First-principles data

Task: estimate the DFT (r2SCAN) result for tetragonal Er5Pt2Bi [I4/mcm].
Answer: ε2 at 3 eV excluding the intraband (Drude) term 10 and ε2 at 5 eV excluding the intraband (Drude) term 8.4

Task: estimate the DFT (r2SCAN) result for monoclinic Pt8Cu2Ga [C2/m].
Answer: real part of the dielectric function at 633 nm -15 and ε2 at 633 nm 30

Q: What does r2SCAN+U give for RbNaUCl6 [P-31c]?
A: The electric field gradient Vzz at Rb is -0.87 ×10²¹ V/m², the ηQ(Rb) is 0.00, the magnitude of CQ(Rb) is 2.82 MHz, the highest nuclear quadrupole resonance frequency of rubidium is 1.41 MHz, the electric field gradient Vzz at Na is 0.085 ×10²¹ V/m² and the ηQ(Na) is 0.00.

Q: What does DFT (r2SCAN) give for tetragonal ZnCrIrO6 [P42nm]?
A: The net magnetic moment μ is 0.00 Bohr magnetons per atom.

Q: What does DFT (r2SCAN) give for hexagonal Nb4AuC2S [P-6m2]?
A: The wavelength of the dip in reflectivity is 470 nm and the reflectance R(λ_dip) is 47 %.

Q: What does DFT (r2SCAN) give for tetragonal magnesium silicide [P4/nmm]?
A: The CIELAB lightness L* is 80, the a* (CIELAB colour) is -3, the CIE 1976 b* coordinate is -2 and the C* value in CIELAB color space is 4.

Task: estimate the DFT (r2SCAN) result for monoclinic Ba6Ag2Au [P21/c].
Answer: mean atomic volume 46.8 A^3/atom

Q: What does r2SCAN+rVV10 give for monoclinic Tl2SiS3 [C2/m]?
A: The closest Si–S contact distance is 2.09 angstrom and the closest Tl–S contact distance is 3.00 angstrom.

Q: What does DFT (r2SCAN) give for rhombohedral CuAsO3 [R-3]?
A: The electric field gradient Vzz at Cu is 2.73 ×10²¹ V/m², the ηQ(Cu) is 0.00, the magnitude of CQ(Cu) is 14.5 MHz, the highest nuclear quadrupole resonance frequency of copper is 7.26 MHz, the electric field gradient Vzz at As is 1.83 ×10²¹ V/m² and the ηQ(As) is 0.00.

Q: What does DFT (r2SCAN) give for La3Al4 [Cmcm]?
A: The heat of formation is -0.43 eV atom⁻¹.

Task: estimate the DFT (r2SCAN) result for Ti2NbNi2 [P4/mbm].
Answer: ε2 at 0.5 eV excluding the intraband (Drude) term 99, ε2 at 0.75 eV excluding the intraband (Drude) term 68, ε2 at 1 eV excluding the intraband (Drude) term 58, ε2 at 1.25 eV excluding the intraband (Drude) term 40, ε2 at 1.5 eV excluding the intraband (Drude) term 28 and ε2 at 2 eV excluding the intraband (Drude) term 24

Q: What does DFT (r2SCAN) give for Y5In4Ga [P4/mmm]?
A: The CIELAB lightness L* is 82, the a* (CIELAB colour) is 1, the CIE 1976 b* coordinate is -2 and the C* value in CIELAB color space is 2.